First-principles data

Within PBEsol on rescaled r2SCAN geometries, a pair of substitutional manganese (replacing cobalt) and interstitial oxygen atoms in Co in Fm-3m (108-site supercell, 3.09 Å apart, sharing 3 host neighbours, O beside 6 Co, parallel moments) (remark: not checked against measurements) is found to have a pair binding energy (positive when binding is favorable) of -0.018 eV. a silicon dangling bond bonded to three N with As substituted for the silicon atom, near the interface of Si3N4 on the polar faces of Al0.25Ga0.75N (5.1 Å into the amorphous Si3N4 from interface 2, the N face, (000-1), of Al0.25Ga0.75N against Si3N4) was studied in HISS (remark: one site in one model; shallow levels aren't counted), where its preferred charge state in the p-type limit (Fermi level at the Al0.25Ga0.75N VBM) equals 0.00 e and its lowest-energy charge state with the Fermi level at the Al0.25Ga0.75N CBM equals -2 e. The band of the bend of NH bonded to Al and Hf (mixed with the Hf-N stretch of NH bonded to Al and Hf; the higher in wavenumber of 2 such; one mode per cell) at the reacting site after the step N-H* + HfCl4 → N-HfCl3* + HCl on (NH2 + H)/AlN(10-10) at full coverage (one NH2 atop each surface Al, one H atop each surface N) (0.9 nm² cell) was studied in rev-vdW-DF2 (remark: not checked against measurements; the product may have lower forms), where its surface-normal component of the infrared intensity per cell equals 60 km/mol. Within r2SCAN+rVV10, a single Pd adatom on bare Ti-terminated TiN(111) (remark: this method missed its lab check on barriers; the program warned about an electronic state; the slab's magnetism may be an artefact) is found to have an adatom migration barrier for hopping in the most favorable direction of 0.135 eV.